DFT results

single N-for-O substitution in an amorphous oxide with cation composition In:Ga:Zn = 4:2:3, at an O site originally bonded to Zn at 1.90 Å, In at 2.05 Å, In at 2.19 Å, Fermi level at the conduction band minimum, against ½N2 and ½O2
functional: HSE06 hybrid DFT
remark: a learned potential made the glass; not checked against measurements, and a related check on crystals missed; a single hole may be bound too weakly; one site in one model; may include the glass's own relaxation
formation energy (charge 0): 4.57 eV

Al(CH$_3$)$_3$I on the mixed aluminum/scandium-terminated Al$_3$Sc (111) surface
functional: rev-vdW-DF2
remark: this method missed its lab check; an adsorbate has partly split
formation energy (against Al(s), CH4(g), HI(g) and H2(g)): -0.62 eV

Cu [Fm$\bar{3}$m, #225], (311) surface, 16.2 Å slab, relaxed in the 1×1 cell, cut between atomic planes 1.08 Å apart, for the Cu atom 0.93 Å below the outermost atom
functional: r2SCAN meta-GGA
outward displacement from the bulk site: 0.03 Å
lateral displacement from the bulk site: 0.00 Å
Bader charge: 0.00 e
shortest Cu-Cu distance: 2.468 Å

gaseous TaCl5(C2H4), name: pentachloro(ethylene)tantalum
functional: ωB97M-V//ωB97X-D3(BJ)
remark: not checked against measurements
vertical ionization energy: 10.72 eV
adiabatic ionization energy (the cation is rearranged): 9.35 eV
vertical electron affinity: 2.40 eV
adiabatic electron affinity: 2.84 eV
anion vertical detachment energy: 3.46 eV

layer of adsorbed cyclopentadienyl (Cp) on the Si-terminated (10$\bar{1}$2) surface of NbSi$_2$, 2.05 nm² cell
functional: optB88-vdW//rev-vdW-DF2
remark: not checked against measurements; lies above a mixture of thinner and denser layers in rev-vdW-DF2
mean formation energy per adsorbate (4.9 per nm², against CH4(g) and H2(g)): 5.83 eV

amorphous SiO$_2$ surface with OH at an areal density of 4.1 nm⁻², C atom (in C2H4O; bonded to H, O and C, and to O of the surface) of reacted MeCHO (inserted into a surface Si-O bond), coverage 0.69 per nm²
functional: PBEsol ΔSCF on r2SCAN+rVV10 geometries
remark: not checked against measurements; one small patch, and a learned potential made the glass; the surface is metastable, as it has a lower form; other products may be lower
core-level C 1s binding-energy shift (relative to C bonded to H, O and C in gaseous MeCHO): -0.01 eV

rhombohedral perovskite AlLaO$_3$, (V$_{La}$ + V$_{O}$) complex, in its lowest form at each charge
functional: HSE06 hybrid DFT
remark: rough, as the host's stress is far from linear; not checked against measurements
lowest principal value of the elastic dipole (positive if it expands the crystal) (charge -1, Fermi level at the valence band top): -7.5 eV
middle principal value of the elastic dipole (positive if it expands the crystal) (charge -1, Fermi level at the valence band top): 0.0 eV
highest principal value of the elastic dipole (positive if it expands the crystal) (charge -1, Fermi level at the valence band top): 4.3 eV

monoclinic ZrO2 [P21/c], C on O's site next to C on O's site, charge +2, on the O site with 3 Zr at 2.05 to 2.16 Å, atom: C with 1 C at 1.25 Å and 3 Zr at 2.36 to 2.75 Å, part of the defect
functional: r2SCAN ΔSCF
remark: such values missed their lab check
initial-state part of the C 1s shift (relative to interstitial C at charge +4): -6.99 eV

Si(100)-(2×1), with one H on each dimer atom, reaction Si-H* + MoO2Cl2 → Si-Cl* + MoHO2Cl, 1.18 nm² cell
functional: r2SCAN+rVV10
Si-Cl distance at the transition state (a bond that the reaction forms): 2.41 Å
Mo-H distance at the transition state (a bond that the reaction forms): 1.82 Å
Si-H distance at the transition state (a bond that the reaction breaks): 1.78 Å
Mo-Cl distance at the transition state (a bond that the reaction breaks): 2.48 Å
lower bound on the transition state's imaginary frequency: 69 cm-1
zero-point correction to the transition-state energy (relative to the separated reactants): -0.01 eV

a free-standing (111) film of 5 cation layers cut from cubic (Fm-3m) HfO2, with 4 H2O taken up on each face per 44 Å² cell
functional: r2SCAN+rVV10
remark: not checked against measurements; the film left that phase as it relaxed, and what it became depends on the search; some molecules are loosely bound and turn easily; sensitive to the arrangement of H
effective coordination number in cation layer 1 (counted from the face with the higher vacuum level): 6.2
effective coordination number in cation layer 2 (counted from the face with the higher vacuum level): 6.2
effective coordination number in cation layer 3 (counted from the face with the higher vacuum level): 6.2
effective coordination number in cation layer 4 (counted from the face with the higher vacuum level): 6.2
effective coordination number in cation layer 5 (counted from the face with the higher vacuum level): 6.3

amorphous multicomponent oxide with In, Ga and Zn cations in a mole ratio of 1:1:2, O atom (bonded to 1 In and 2 Zn; 3.21 Å from the defect) at an O vacancy holding one H (charge +1; as H on metal; the missing O was bonded to 1 In, 1 Ga and 2 Zn; nearest metals Zn at 2.0 Å, Zn at 2.0 Å, In at 2.2 Å, Ga at 2.5 Å and Zn at 3.4 Å)
functional: HSE06 on r2SCAN geometries
remark: such values missed their lab check; a learned potential made the glass
quadrupole coupling C_Q of ¹⁷O: 4.00 MHz

amorphous In-Ga-Zn oxide (In:Ga:Zn = 5:1:6), In atom (bonded to 6 O; to 5 O without the defect; 3.68 Å from the defect) at an O vacancy holding one H (charge -1; as H on metal; the missing O was bonded to 2 In and 2 Zn; nearest metals Zn at 2.0 Å, Zn at 2.1 Å, In at 2.1 Å, In at 2.3 Å and In at 3.7 Å)
functional: LAK on r2SCAN geometries
remark: such values missed their lab check, which had only other elements; a learned potential made the glass; metals trap two of the electrons, and in HSE06 such forms are almost never as stable as charge +1; includes a lasting rearrangement of the glass
quadrupole coupling C_Q of ¹¹⁵In: -295 MHz

reaction MoCp(CO)2(NO)(g) + 4 H2O(g) → Mo(s) + 7 CO(g) + 13/2 H2(g) + 1/2 N2(g)
functional: ωB97M(2) with measured sublimation enthalpies
remark: the same calculation in ωB97M-V missed its lab check
reaction enthalpy at 298 K: 4.63 eV

gas-phase ion-pair formation e⁻ + Ta(O)H(OiPr)2 → Ta(O)H(OiPr)⁻ + OiPr⁺ (rearranged) + e⁻
functional: r2SCAN-D4//ωB97X-D3(BJ)
remark: not checked against measurements
thermochemical threshold energy at 0 K: 10.01 eV

Hf$_{0.5}$Zr$_{0.5}$O$_2$:Te (Pca2₁, Te on 6.25% of cation sites), stress-free, one quasi-random Hf15Zr15Te2O64 cell
functional: GGA-PBEsol
mean static permittivity (at fixed strain): 25.5
static permittivity along the long axis a (at fixed strain): 23.4
static permittivity along b (at fixed strain): 28.1
static permittivity along the polar axis c (at fixed strain): 25.1

AlTiN$_2$ [I4$_1$/amd, #141], F at a vacancy trap on the Al sublattice
functional: RPBE on rescaled r2SCAN geometries
remark: not checked against measurements; the lone vacancy reconstructs, with one Ti atom moved from its own site to a site of Al
log10 of the vacancies per host atom needed to trap half of the F (100 °C): -13.3
log10 of the vacancies per host atom needed to trap half of the F (400 °C): -7.5
log10 of the vacancies per host atom needed to trap half of the F (800 °C): -4.7

zircon (ZrSiO$_4$), V$_{O}$ center, charge -1, spin 1/2, about Cs symmetry, nucleus: O with 1 Si at 1.68 Å and 2 Zr at 2.16 to 2.21 Å, 4.36 Å from the atom with the most spin
functional: DD-PBE0 on HSE06 geometries
isotropic ¹⁷O hyperfine coupling a: 2.73 MHz
axial ¹⁷O hyperfine coupling b (A∥ = a + 2b): 0.38 MHz
quadrupole coupling eQVzz/h of ¹⁷O: -2.60 MHz
net spin on the atom (in its Voronoi cell): 0.000 electrons

initially bare bixbyite In2O3(111), after replacing 10.1 O per nm² by S, 1.78 nm² cell
functional: rev-vdW-DF2//r2SCAN+rVV10
remark: a rebuilt layer, which a real surface needn't reach
shift of the vacuum level from the unmodified surface (against the potential deep in the slab): 0.94 eV

hydroxylated wurtzite ZnO(0001), with 5.6 bridging OH per nm², C atom (in C2H5S; bonded to 3 H and C) of the adsorbed product of the step OH* + EtSH → SEt* + H2O, coverage 0.92 per nm²
functional: HSE06 ΔSCF on r2SCAN+rVV10 geometries
remark: not checked against measurements; the slab has an unscreened polarization field; the product may have lower forms
core-level C 1s binding-energy shift (relative to C bonded to 3 H and C in gaseous EtSH): -2.05 eV

stepped H-terminated 4H-SiC(0001) surface with bilayer-high steps, reaction SiH4(g) + H* → SiH3* + H2(g) (exchange with a surface group; the molecule's Si atom gives one of its own H atoms to the leaving group, and takes the surface's) at a surface C atom at a step's edge, 2.62 nm² cell
functional: rev-vdW-DF2//r2SCAN+rVV10
remark: not checked against measurements
adsorption energy before reaction (negative if bound): -0.21 eV
reaction energy (from the separated reactants to the separated products): 0.35 eV
reaction energy (from the separated reactants to the adsorbed products, before desorption): 0.32 eV
desorption energy of the gaseous product: 0.03 eV

oxygen vacancy in amorphous In–Ga–Zn–O (In:Ga:Zn = 3:1:1), 168-atom sample no. 3
functional: r2SCAN meta-GGA
remark: a learned potential made the glass; not checked against measurements; the RPA puts such levels lower in energy; the neutral vacancy may ionise in a larger cell
transition level below conduction band (+2/0, between each charge's most stable site): -0.35 eV

HF-induced splitting of the Si–N bond in a water-solvated silicon nitride cluster (Si(OH)$_3$-NHSiF$_3$), 3 further explicit waters, etchant at 1 mol/L, associative path
functional: r2SCAN-D4/SMD//B3LYP-D4
remark: this method missed its lab check; in ωB97M-V/SMD it lies below a neighboring minimum, so is no barrier from that side
Gibbs energy of the third transition state relative to the separated reactants (Si-N breaks, 25 °C): 7.1 kJ/mol

the aqueous cleavage of the Ge-H bond of GeH(SiH3)(OH)-H (a cluster model of SiGe) by HF2⁻, 3 further explicit waters, etchant at 1 mol/L, associative path
functional: B3LYP-D4/C-PCM
remark: this method missed its lab check; ωB97M-V's barriers for Ge and SiGe are far above those from measured etch rates
Gibbs energy rise at 25 °C (between the two points that set ωB97M-V's barrier): 122.0 kJ/mol

O vacancy plus added NH near the interface between amorphous Al$_2$O$_3$ and the amorphous InGaZnO$_4$ beneath it, 2.0 Å into the amorphous Al2O3 from interface 1
functional: HSE06 hybrid DFT
remark: one site in one model; a metastable level; the glass itself may hold the carrier; includes a wider rearrangement of the stack; this method missed its lab check
transition level above valence band of amorphous InGaZnO4 (+2/+1): 2.50 eV